Computed values

At the optB88-vdW on rev-vdW-DF2 geometries level, an ordered monolayer of the thiol C11H22S (R-SH → RS* + ½ H2, R = undec-10-enyl) on clean Cu(100) single-crystal surface (4.51 molecules/nm², 2 per cell) (remark: not checked against measurements; noisy by about 0.05 eV) shows a surface work function prior to functionalisation of 4.85 eV.
According to r2SCAN with semicore states, an O atom (bonded to 3 Ga at 1.86 to 1.98 Å) in a-Ga-Zn-O (cation ratio Ga:Zn = 5:1) (undefected host, quenched structure no. 3) (remark: such values missed their lab check; a learned potential made the glass; the sign means little, as η is near 1) has a nuclear quadrupole coupling constant C_Q of ¹⁷O of -5.06 MHz.